Simulation summary

When CsNa4Ba (space group #187) is calculated with GGA-PBE, the density of states within about 0.4 eV of the Fermi level is 0.760 states/eV per atom.
We ran AM05 on Ta2Nb3N5 (space group P-6m2) and found that its density of states within about 0.4 eV of the Fermi level is 0.101 states/eV per atom.
We ran rev-vdW-DF2 on P incorporated on the C sublattice in rock-salt zirconium carbide (space group #225) (site fraction 1/16) and found that its density of states within about 0.4 eV of the Fermi level is 0.174 states/eV per atom.
We ran r²SCAN on As substituting for Si (next to 2 Co, 2 Ni and 6 Si) in CoNi3Si8 (space group Cmmm) (12.5% As) and found that its density of states within about 0.4 eV of the Fermi level is 0.265 states/eV per atom.
We ran r²SCAN on O incorporated on the N sublattice in vanadium nitride (VN) (space group #194) (x_O = 5.56%) and found that its density of states within about 0.4 eV of the Fermi level is 0.304 states/eV per atom.
When NbSiC2 (space group #156) is calculated with GGA-PBEsol (remark: doubtful), the density of states within about 0.4 eV of the Fermi level is 0.454 states/eV per atom.
When CoAgSiGe (space group Pmc21) is calculated with r2SCAN+rVV10, the density of states within about 0.4 eV of the Fermi level is 0.399 states/eV per atom.
When Ge substituting for Si (site 1 of 4) in NbZrTi2Si4 (space group Pm) (6.25% Ge) is calculated with GGA-PBE, the density of states within about 0.4 eV of the Fermi level is 0.452 states/eV per atom.
When the neutral Au vacancy in Au2Ag (space group #71) (periodic cell with 27 atoms) is calculated with GGA-PBE, the density of states within about 0.4 eV of the Fermi level is 0.239 states/eV per atom.
When zirconium nitride (ZrN) (space group #194) is calculated with LDA, the density of states within about 0.4 eV of the Fermi level is 0.270 states/eV per atom.
We ran RPBE on Zr incorporated on the Nb sublattice in TaNbRu5Co (space group #71) (site fraction 1/4) and found that its density of states within about 0.4 eV of the Fermi level is 1.155 states/eV per atom.
We ran GGA-PBE on PtNiGe2 (space group P21/c) and found that its density of states within about 0.4 eV of the Fermi level is 0.297 states/eV per atom.